PET-MAD-S 1.6 (machine-learned potential) predicts that AlIn3P4 [P-43m] (-3% uniaxial strain along [111], other dimensions held) has an elastic strain energy of 8.947 meV/atom and an axial stress under uniaxial loading (tensile positive) of -4.008 GPa.